crystal, space group, system, theory, remark, result
Ti4IrCo, #123, "substitutional W on the Ti site (W_Ti) (next to 4 Co, 1 Ir and 9 Ti), 1 out of 16", HLE17, doubtful, mean density of states in a window of roughly ±0.4 eV centred on E_F 0.776 states/eV per atom; spin polarization near E_F 8.36 %; total magnetic moment per cell 2.21 μB; largest on-site spin moment 1.358 μB
ScTaPd6, #123, -, MS1, -, mean density of states in a window of roughly ±0.4 eV centred on E_F 0.429 states/eV per atom
Rh8Pt3, #12, "neutral Rh vacancy (V_Rh) (site 2 of 4), calculated in a cell of 33 atoms", r²SCAN, -, mean density of states in a window of roughly ±0.4 eV centred on E_F 1.410 states/eV per atom
NbAu2, #139, "neutral Au-on-Nb antisite (Au_Nb), calculated in a cell of 27 atoms", OFR2, -, mean density of states in a window of roughly ±0.4 eV centred on E_F 0.675 states/eV per atom
MoAl5, #15, -, PBEsol, -, mean density of states in a window of roughly ±0.4 eV centred on E_F 0.268 states/eV per atom
HfIr2Zn, #225, "neutral Ir vacancy (V_Ir), calculated in a cell of 32 atoms", HSE06, -, mean density of states in a window of roughly ±0.4 eV centred on E_F 0.190 states/eV per atom
Mo2Ru3Co2, P3m1, "W substituting for Mo (site 2 of 4), 8.33% W", PBEsol, -, mean density of states in a window of roughly ±0.4 eV centred on E_F 1.060 states/eV per atom; spin polarization near E_F -7.30 %; total magnetic moment per cell 12.29 μB; largest on-site spin moment 1.563 μB
Hf4SnSe8Te2, #156, "substitutional Sb on the Te site (Sb_Te) (site 1 of 2), 1 out of 6", HSE06+D3(BJ), -, mean density of states in a window of roughly ±0.4 eV centred on E_F 0.102 states/eV per atom
BaAu4Bi, #216, "substitutional Ag on the Au site (Ag_Au), 1 out of 16", HSE06, -, mean density of states in a window of roughly ±0.4 eV centred on E_F 0.262 states/eV per atom
Hf3Zr4N7, R3, -, LDA, -, mean density of states in a window of roughly ±0.4 eV centred on E_F 0.332 states/eV per atom
Y3Cu4Si4, C2/m, "Zn substituting for Cu, 1 in 12", optB88-vdW, -, mean density of states in a window of roughly ±0.4 eV centred on E_F 0.214 states/eV per atom
SrIrZn2, #160, -, r²SCAN+SOC, doubtful, mean density of states in a window of roughly ±0.4 eV centred on E_F 0.461 states/eV per atom
Ti2ZnN MAX phase, -, -, sX-LDA, -, mean density of states in a window of roughly ±0.4 eV centred on E_F 0.421 states/eV per atom
TaMo11Ir4, #1, middle dopant–dopant configuration, r²SCAN, -, mean density of states in a window of roughly ±0.4 eV centred on E_F 0.966 states/eV per atom; energy change ΔE on forming the pair from isolated defects -0.001 eV
Sc4Cu2GaAl, R-3m, -, HSE06, -, mean density of states in a window of roughly ±0.4 eV centred on E_F 0.453 states/eV per atom
AlB2-type YB2, P6/mmm, -, WC, -, mean density of states in a window of roughly ±0.4 eV centred on E_F 0.343 states/eV per atom
1T-ZrTe2, P-3m1, "Sr substituting for Zr, 1 in 9", HSE06, doubtful, mean density of states in a window of roughly ±0.4 eV centred on E_F 0.226 states/eV per atom
SrBiAs, #15, "substitutional Ba on the Sr site (Ba_Sr), 1 out of 10", rev-vdW-DF2, doubtful, mean density of states in a window of roughly ±0.4 eV centred on E_F 0.332 states/eV per atom
Sc8As3SeS4, R-3m, "Te substituting for S (site 1 of 2), 1 in 8", r²SCAN+SOC, -, mean density of states in a window of roughly ±0.4 eV centred on E_F 0.442 states/eV per atom
LaPt4Al3, #166, "substitutional Sn on the Al site (Sn_Al) (8-fold site), 1 out of 21", r²SCAN, -, mean density of states in a window of roughly ±0.4 eV centred on E_F 0.272 states/eV per atom
Hf2Ti4In3, #12, "neutral In-on-Ti antisite (In_Ti) (next to 2 Hf, 4 In and 6 Ti), calculated in a cell of 27 atoms", r²SCAN+SOC, -, mean density of states in a window of roughly ±0.4 eV centred on E_F 0.781 states/eV per atom
Ni3Pd3C2, #5, -, BEEF-vdW, -, mean density of states in a window of roughly ±0.4 eV centred on E_F 0.505 states/eV per atom
Nb2NiSi2, #71, "substitutional vanadium on the Nb site, with 7.14% vanadium", PBEsol, -, mean density of states in a window of roughly ±0.4 eV centred on E_F 0.372 states/eV per atom
Ge10Si5C, Pm, -, HSE06, -, mean density of states in a window of roughly ±0.4 eV centred on E_F 0.048 states/eV per atom